DFT results

chalcopyrite cadmium germanium arsenide(110) surface (space group I-42d), 4.2 Å thick film
functional: MS2
ionization potential: 5.46 eV

Ag2NiSn(100) surface (space group P4/nmm), 8.4 Å thick film
functional: PET-OMat-S (machine-learned potential)
surface energy: 0.83 J/m2

ordered Si0.5Ge0.4Sn0.1 (space group Imm2)
functional: DFT-PBE
formation energy: 0.06 eV/atom

zinc aluminum selenide (space group I-4), neutral missing zinc atom (V_Zn), 35-atom simulation cell
functional: r2SCAN+D4
net spin moment of the cell: 2 μB
largest spin moment on one atom: 0.202 μB

Al3As3Ga2Sb2 (space group R3m)
functional: MACE-MPA-0 (machine-learned potential)
elastic constant C44: 24.09 GPa
highest zone-centre vibration of the computed cell: 338.6 cm⁻¹
energy of mixing from Ga5As3Sb2 and Al5As3Sb2 in the R3m structure: -0.245 meV/atom

TaTiC2 (space group P4/mmm), (110) surface, 11.0 Å film
functional: DFT (r2SCAN)
work function: 3.62 eV

ordered Sn0.25Ge0.75 (space group Pmn2_1), aluminum substitutional on tin (Al_Sn) (site 1 of 2), 1 out of 8
functional: DFT (r2SCAN)
theoretical gap between filled and empty levels: 0.000 eV

rutile titanium dioxide(100) surface, 6.9 Å thick film
functional: DFT (r2SCAN)
electron affinity: 5.64 eV
experimental value: TiO2 (rutile, P42/mnm): electron affinity = 3.9 eV (approximate)